Simulation summary

compound; space group; theory; result
Fe5RuIr6; Immm; r²SCAN; "sizes of spin moments (with spin-orbit coupling, Fe) 3.12 μB; sizes of spin moments (with spin-orbit coupling, Ru) 0.89 μB; net spin moment (with spin-orbit coupling) 1.80 μB per formula unit"
NdTaO4; P21/c; r²SCAN; "mean Bader charge (Nd) 2.27 e; mean Bader charge (Ta) 3.03 e; mean Bader charge (O) -1.33 e"
thallium lead actinium bromide TlPb2AcBr8; #10; r2SCAN+rVV10; "mean Bader basin volume (Tl) 32.0 Å³; mean Bader basin volume (Pb) 26.0 Å³; mean Bader basin volume (Ac) 25.8 Å³; mean Bader basin volume (Br) 42.2 Å³"
lithium nickel tin oxide Li4Ni3SnO8; #12; r2SCAN+U; electron effective mass 3.20 electron masses
Rb3Tm2BiS6; C2/m; r2SCAN+rVV10 shifted to the HSE06 gap; "refractive index at 589 nm (perpendicular to the ab plane) 2.33; refractive index at 589 nm (along b) 2.50; refractive index at 589 nm (along a) 2.50"
intermetallic RhPt5; #12; r²SCAN; magnetic moment 0.51 μB per atom
hafnium manganese germanide HfMnGe; #189; r²SCAN; "shear modulus 82.0 GPa; Young's modulus 202 GPa; Poisson ratio 0.23; density 10.2 g/cm³; hydrostatic bulk modulus 124 GPa; universal anisotropy index 0.34"
potassium bismuth neptunium selenide K3BiNp2Se6; #12; r2SCAN+rVV10; formation energy -1.51 eV per atom
Sr2GaGeSe5; Cmc21; r2SCAN+rVV10; "mean Bader charge (Sr) 1.51 e; mean Bader charge (Ga) 1.05 e; mean Bader charge (Ge) 0.84 e; mean Bader charge (Se) -0.98 e"
C30H34O2; #2; r2SCAN+rVV10; "mean Bader charge (C) 0.05 e; mean Bader charge (H) 0.03 e; mean Bader charge (O) -1.17 e"
intermetallic Pt4Ag; #166; r²SCAN; "shear modulus 54.6 GPa; Young's modulus 152 GPa; Poisson ratio 0.39; density 18.9 g/cm³; hydrostatic bulk modulus 228 GPa; universal anisotropy index 1.7"
silver arsenide Ag3As; #221; r²SCAN; formation energy 0.10 eV per atom